Calculated properties

According to optPBE-vdW, YAgCuPb (space group F-43m) has an enthalpy of formation of -0.22 eV per atom.
According to PBEsol, KCN5O2 (space group Cc) has an enthalpy of formation of -0.26 eV per atom.
According to rev-vdW-DF2, PdPtSi2S6 (space group Cm) has an enthalpy of formation of -0.62 eV per atom.
At the PBEsol level, MoCu (space group Pmma) shows an enthalpy of formation of 0.24 eV per atom.
According to MS-PBEl, Zr3W3Ir2 (space group Pmm2) (remark: doubtful: it includes the strain energy of another functional's geometry) has an enthalpy of formation of -0.23 eV per atom.
At the PBE+U level, melilite Sr2CoGe2O7 shows an enthalpy of formation of -2.52 eV per atom.
According to PBEsol, Ru3CoAl4 (space group Cmmm) has an enthalpy of formation of -0.63 eV per atom.
According to LAK, RhCo2Ir2Al5 (space group P4/mmm) (remark: doubtful: it includes the strain energy of another functional's geometry) has an enthalpy of formation of -0.85 eV per atom.
At the r2SCAN level, Ba2Sc2O5 (space group P21/c) shows an enthalpy of formation of -3.29 eV per atom.
According to PBEsol, Sr2Cu2ZrSe5 (space group C2/m) has an enthalpy of formation of -1.28 eV per atom.
At the rVV10 level, VTaCS2 (space group P3m1) shows an enthalpy of formation of -0.88 eV per atom.
At the r2SCAN level, SrMgO4 (space group C2) shows an enthalpy of formation of -1.87 eV per atom.
At the r2SCAN level, LuAgS2 (space group I41md) shows an enthalpy of formation of -1.52 eV per atom.
At the vdW-DF-C09 level, LiSr2AgO4 (space group P4/mmm) shows an enthalpy of formation of -2.13 eV per atom.
According to HSE06, Ca2RuSbO6 (space group C2/m) (remark: doubtful: it includes the strain energy of another functional's geometry) has an enthalpy of formation of -2.06 eV per atom.
At the AM05 level, ZrNiZnSi2 (space group I-4m2) shows an enthalpy of formation of -0.64 eV per atom.
According to r2SCAN+SOC, Sc3AsS (space group P21/m) (remark: doubtful: it includes the strain energy of another functional's geometry) has an enthalpy of formation of -1.50 eV per atom.
According to RPA@r2SCAN, Zr4C2AsSe (space group P-6m2) has an enthalpy of formation of -1.25 eV per atom.
According to BLYP, PtPdGeSi (space group Pm) has an enthalpy of formation of -0.37 eV per atom.
According to PBEsol, Fe4Co6Pd5Pt (space group P-1) (remark: doubtful: the cells may differ in a second way, such as a distortion that only some of them made, so their differences needn't come from the stated change) has an enthalpy of formation of 0.07 eV per atom.
According to MACE-MPA-0 (machine-learned potential), Y3PS2 (space group C2/c) has an enthalpy of formation of -1.94 eV per atom.
At the OFR2 level, Ta2TiSiC4 (space group P3m1) shows an enthalpy of formation of -0.14 eV per atom.
At the HSE06 level, Rb2PbSb2 (space group Ibam) shows an enthalpy of formation of -0.31 eV per atom.
According to PBEsol, La5Y3Sb8 (space group R-3m) has an enthalpy of formation of -1.22 eV per atom.